At the r2SCAN level, orthorhombic Ba3(O2)4 [Fmmm, #69] shows a volumetric mass density of 4.87 g/cm3, an energy relative to competing phases of 91 meV per atom, an energy of cohesion of 4.24 eV per atom and a density of states at the Fermi level of 0.57 per eV per atom. At the r2SCAN+rVV10 level, RbGaGe4Se10 [Pc] shows a volumetric mass density of 4.16 g/cm3, an energy relative to competing phases of 41 meV per atom and an energy of cohesion of 3.43 eV per atom. At the r2SCAN level, monoclinic trivanadium tetrasulfide [C2/m, #12] shows a volumetric mass density of 4.01 g/cm3, an energy of cohesion of 4.99 eV per atom and a density of states at the Fermi level of 0.071 per eV per atom. According to r2SCAN, hexagonal SrCuSi [P6_3/mmc, #194] has a volumetric mass density of 4.40 g/cm3, an energy relative to competing phases of 32 meV per atom, an energy of cohesion of 3.83 eV per atom and a density of states at the Fermi level of 0.62 per eV per atom. At the r2SCAN+rVV10 level, Cd4Te2SeS [I-4] shows a volumetric mass density of 5.57 g/cm3, an energy relative to competing phases of 14 meV per atom and an energy of cohesion of 2.64 eV per atom. According to r2SCAN, triclinic ordered HfGe0.5Si0.5O4 [P-1, #2] has a volumetric mass density of 8.08 g/cm3, an energy relative to competing phases of 43 meV per atom and an energy of cohesion of 6.76 eV per atom. According to r2SCAN+rVV10, Ac6PdI10 [P-1] has a volumetric mass density of 5.85 g/cm3, an energy relative to competing phases of 50 meV per atom and an energy of cohesion of 3.95 eV per atom. According to r2SCAN+U, orthorhombic MnIn2O4 [Imma, #74] has a volumetric mass density of 6.31 g/cm3 and a density of states at the Fermi level of 0.036 per eV per atom. According to r2SCAN, cubic Na4YSb3Te8 [P4_332, #212] has a volumetric mass density of 5.15 g/cm3, an energy relative to competing phases of 8 meV per atom and an energy of cohesion of 2.93 eV per atom. At the r2SCAN level, tetragonal LaMg8 [I4/mmm, #139] shows a volumetric mass density of 2.49 g/cm3, an energy relative to competing phases of 64 meV per atom, an energy of cohesion of 1.99 eV per atom and a density of states at the Fermi level of 0.30 per eV per atom. According to r2SCAN+D4, monoclinic TaTeSe [Cm, #8] has a volumetric mass density of 8.67 g/cm3, an energy relative to competing phases of 2 meV per atom and a density of states at the Fermi level of 0.34 per eV per atom. According to r2SCAN, trigonal SrZrTeO6 [P312, #149] has a volumetric mass density of 4.99 g/cm3, an energy relative to competing phases of 25 meV per atom and an energy of cohesion of 5.51 eV per atom. At the r2SCAN level, LaNiO2 [P4/mmm] shows a volumetric mass density of 7.26 g/cm3, an energy relative to competing phases of 145 meV per atom, an energy of cohesion of 6.02 eV per atom and a density of states at the Fermi level of 0.10 per eV per atom. According to r2SCAN+rVV10, monoclinic NbTe2Se2 [C2/c, #15] has a volumetric mass density of 5.98 g/cm3, an energy relative to competing phases of 117 meV per atom, an energy of cohesion of 3.90 eV per atom and a density of states at the Fermi level of 0.28 per eV per atom. According to r2SCAN, Sc4Ir3Tl2 [Cmmm] has a volumetric mass density of 11.05 g/cm3, an energy of cohesion of 5.43 eV per atom and a density of states at the Fermi level of 0.287 per eV per atom. According to r2SCAN, ZnGaIr4Te4 [P-3m1] has a volumetric mass density of 10.51 g/cm3, an energy relative to competing phases of 221 meV per atom, an energy of cohesion of 4.34 eV per atom and a density of states at the Fermi level of 0.28 per eV per atom. At the r2SCAN level, triclinic MnGa2 [P-1, #2] shows a volumetric mass density of 7.12 g/cm3, an energy relative to competing phases of 84 meV per atom, an energy of cohesion of 3.07 eV per atom and a density of states at the Fermi level of 0.46 per eV per atom. According to r2SCAN, CdPa2O6 [P-31m] (no spin) has a volumetric mass density of 8.12 g/cm3 and an energy of cohesion of 6.53 eV per atom. At the r2SCAN+rVV10 level, tetragonal Ag2Cd7S8 [P-4m2, #115] shows a volumetric mass density of 5.11 g/cm3 and an energy of cohesion of 3.00 eV per atom. According to r2SCAN, cubic potassium trifluorostannate(II) [P2_13, #198] has a volumetric mass density of 3.33 g/cm3, an energy relative to competing phases of 86 meV per atom and an energy of cohesion of 3.97 eV per atom. At the r2SCAN+U level, monoclinic Li6CoAs8O24 [C2, #5] shows a volumetric mass density of 3.90 g/cm3 and an energy relative to competing phases of 40 meV per atom. According to r2SCAN, monoclinic ordered Cs0.5Rb0.5Sc3Hf2N6 [P2/m, #10] has a volumetric mass density of 7.24 g/cm3 and an energy of cohesion of 6.36 eV per atom. At the r2SCAN+rVV10 level, monoclinic SiHSeF [Pm, #6] shows a volumetric mass density of 2.85 g/cm3, an energy relative to competing phases of 46 meV per atom and an energy of cohesion of 3.90 eV per atom. At the PBEsol level, rhombohedral TaV2Sn2C2 [R-3m, #166] shows a volumetric mass density of 9.27 g/cm3, an energy relative to competing phases of 70 meV per atom and a density of states at the Fermi level of 0.77 per eV per atom.